- Sc2Al3Ge2, (100)-oriented slab, thickness ≈ 10 Å, indices referred to the ordered cell, In substituted for the outermost Al: mBEEF calculated band gap 0.00 eV
- Mn2ZrGe2 in I4/mmm, (100) surface, 7.5 Å film: PBEsol+DMFT calculated band gap 0.00 eV
- RhSn2 in Fm-3m, (110) face, t_film = 11.2 Å: HSE06 calculated band gap 0.00 eV; vs measured: bulk RhSn2 (C16, I4/mcm): band gap 0 eV (a metal, no gap)
- TlNiGaF6 in P312, (11-20) face, t_film = 7.8 Å: HSE06 calculated band gap 5.37 eV
- InGa3AlP5 in Imm2, (100) face, t_film = 5.9 Å: HSE06 calculated band gap 0.83 eV
- CdBe3Te4 in I-42m: HSE06 calculated band gap 2.74 eV
- Sr3LaNi8 in R3m: PBEsol calculated band gap 0.00 eV
- Nb6MoRu in I4/mmm, (100) face, t_film = 6.8 Å: HSE06 calculated band gap 0.00 eV